Simulation summary

1. CoGaGe in P4/nmm, #129: SevenNet-0 (machine-learned potential) lowest zone-centre optic mode frequency (negative when imaginary) 89.58 cm⁻¹